With PBEsol, we obtain for rhombohedral ordered Al0.25Ga0.75Sb0.5As0.5 (R3m, #160) an elastic constant C44 of 30.60 GPa, a Poisson's ratio (Hill average) of 0.260, a Vickers hardness (empirical estimate) of 5.131 GPa, a longitudinal speed of sound in a polycrystal of 4.536 km/s, a transverse speed of sound in a polycrystal of 2.585 km/s and an elastic Debye temperature of 289.9 K. Calculations on monoclinic CsNaZn3O4 (Cm, #8) with PBEsol yield a computed smallest direct gap of 1.401 eV. With r²SCAN, we obtain for monoclinic MgCu3S2TeSe (Pm, #6) a density of states within about 0.2 eV of the Fermi level of 0.716 states/eV per atom. With MS0, we obtain for tetragonal NbRu5NiAl5 (I-4m2, #119) a formation energy of -0.78 eV/atom. With SOGGA, we obtain for tetragonal HfZrNbSb (I4/mmm, #139) a formation energy of -0.43 eV/atom. Calculations on tetragonal TiSiP (P4/nmm, #129) with HSE06 yield a volume of 14.4 Å³/atom. Calculations on rhombohedral Mg6S5Te (R3, #146) with WC yield a mean electron effective mass of 0.23 m_e. Calculations on orthorhombic Ag2InAsS4 (Aem2, #39) with mBEEF (remark: doubtful) yield a hole mass (harmonic mean over directions) of 2.018 m_e. Calculations on monoclinic C2F6Te (P2_1/m, #11) with rev-vdW-DF2 yield a volume of 14.9 Å³/atom. Calculations on triclinic C8H7ClO2Ru (P-1, #2) ((001) in-plane biaxial strain of +2%) with rVV10 (remark: doubtful: the cell isn't fully relaxed) yield an energy relative to the unstrained cell of 0.449 meV/atom and a mean in-plane stress, positive in tension of 0.333 GPa. With PET-OMat-S+D3(BJ) (machine-learned potential), we obtain for Na4Y2ScInS8 (C2/m) (+1% biaxial strain in the (100) plane) a volume of 21.3 Å³/atom. Calculations on rhombohedral WCo3 (R-3m, #166) with r²SCAN yield a density of states within about 0.4 eV of the Fermi level of 0.587 states/eV per atom, a spin polarisation near the Fermi level of -9.37 % and a largest spin moment on one atom of 0.832 μB.